{"formula": "zincblende CSi", "case": "vacancy-B pair (V_C–B_C), 3C polytype, charge 0, spin 1/2, about Cs symmetry, nucleus: Si with 2 C at 1.86 to 1.87 Å and 1 B at 1.92 Å, 3.0 Å from the atom with the most spin", "xc": "HSE06", "remark": "the isotropic part lacks core polarization", "isotropic hyperfine constant a(²⁹Si) [MHz]": -98.1, "anisotropic ²⁹Si hyperfine constant b (A∥ = a + 2b) [MHz]": -12.8}